Calculated properties

Q: What does r2SCAN+rVV10 give for amorphous Sn31In30Ga22W17 oxide (remark: a learned potential made the glass; this method failed its lab check; its conductivities tend to be low)?
A: The harmonic (Allen-Feldman) thermal conductivity at 600 K is 0.786 W/(m K).

Task: estimate the r2SCAN+rVV10 result for amorphous Se-S-Ge (10 at.% S and 9 at.% Ge, balance Se) (remark: a learned potential made the glass; this method failed its lab check; its conductivities tend to be low).
Answer: harmonic (Allen-Feldman) thermal conductivity at 100 K 0.119 W/(m K), harmonic (Allen-Feldman) thermal conductivity at 150 K 0.124 W/(m K), harmonic (Allen-Feldman) thermal conductivity at 200 K 0.127 W/(m K), harmonic (Allen-Feldman) thermal conductivity at 250 K 0.128 W/(m K), harmonic (Allen-Feldman) thermal conductivity at 400 K 0.129 W/(m K) and harmonic (Allen-Feldman) thermal conductivity at 500 K 0.129 W/(m K)

Q: What does r2SCAN+rVV10 give for amorphous Hf85Y15 oxide (remark: a learned potential made the glass; this method failed its lab check; its conductivities tend to be low)?
A: The harmonic (Allen-Feldman) thermal conductivity at 100 K is 0.425 W/(m K), the harmonic (Allen-Feldman) thermal conductivity at 150 K is 0.585 W/(m K), the harmonic (Allen-Feldman) thermal conductivity at 200 K is 0.705 W/(m K), the harmonic (Allen-Feldman) thermal conductivity at 250 K is 0.791 W/(m K), the harmonic (Allen-Feldman) thermal conductivity at 400 K is 0.929 W/(m K) and the harmonic (Allen-Feldman) thermal conductivity at 500 K is 0.971 W/(m K).

Q: What does r2SCAN+rVV10 give for amorphous Se-Sb-As (34 at.% Sb and 13 at.% As, balance Se) (remark: a learned potential made the glass; this method failed its lab check; its conductivities tend to be low)?
A: The harmonic (Allen-Feldman) thermal conductivity at 600 K is 0.168 W/(m K).

Q: What does r2SCAN+rVV10 give for amorphous Te-As-Ge (22 at.% As and 15 at.% Ge, balance Te) (remark: a learned potential made the glass; this method failed its lab check; its conductivities tend to be low)?
A: The harmonic (Allen-Feldman) thermal conductivity at 600 K is 0.130 W/(m K).

Task: estimate the r2SCAN+rVV10 result for amorphous indium hafnium gallium oxide (In0.5Hf0.3Ga0.2O1.65) (remark: a learned potential made the glass; this method failed its lab check; its conductivities tend to be low).
Answer: harmonic (Allen-Feldman) thermal conductivity at 600 K 0.879 W/(m K)

Q: What does r2SCAN+rVV10 give for amorphous silicon boron phosphorus zinc oxide (Si0.52B0.24P0.17Zn0.07O1.895) (remark: a learned potential made the glass; this method failed its lab check; its conductivities tend to be low)?
A: The harmonic (Allen-Feldman) thermal conductivity at 600 K is 0.887 W/(m K).

Task: estimate the r2SCAN+rVV10 result for amorphous Se-As-Ge (33 at.% As and 32 at.% Ge, balance Se) (remark: a learned potential made the glass; this method failed its lab check; its conductivities tend to be low).
Answer: harmonic (Allen-Feldman) thermal conductivity at 600 K 0.186 W/(m K)